Computed values

At the r²SCAN level, MnZr6Si2 [P-62m] shows a site-averaged Mn spin moment (incl. induced contributions) of 2.18 Bohr magnetons. At the r²SCAN level, GaV2Ta [P4/mmm] (remark: With all its spins parallel, the crystal lies 88 meV per spin above this order in r2SCAN, which is far less than in the model. So its spins don't follow the model, and none of these values can be relied on) shows a site-averaged V spin moment (incl. induced contributions) of 1.77 Bohr magnetons. According to r²SCAN, PdBa3NaO6 [R-3c] has a site-averaged Pd spin moment (incl. induced contributions) of 0.99 Bohr magnetons. At the r²SCAN+U level, InPt4Eu [F-43m] shows a site-averaged Eu spin moment (incl. induced contributions) of 6.88 Bohr magnetons. At the r²SCAN level, Cr3Ga [Pm-3n] (remark: With all its spins parallel, the crystal lies 204 meV per spin above this order in r2SCAN, which is far less than in the model. So its spins don't follow the model, and none of these values can be relied on) shows a site-averaged Cr spin moment (incl. induced contributions) of 3.18 Bohr magnetons. According to r²SCAN+U, PdNiCsF5 [Imma] has a site-averaged Ni spin moment (incl. induced contributions) of 2 Bohr magnetons. According to r²SCAN+U, WPtCuO6 [Pc] has a site-averaged Cu spin moment (incl. induced contributions) of 1 Bohr magnetons. At the r²SCAN+U+rVV10 level, Mn2CaRb3Br9 [P-3m1] shows a site-averaged Mn spin moment (incl. induced contributions) of 5 Bohr magnetons.